Computed values

According to DFT (LDA), Sc2ZnTiO6 (R-3) (remark: doubtful) has an electron effective mass of 1.61 m_0.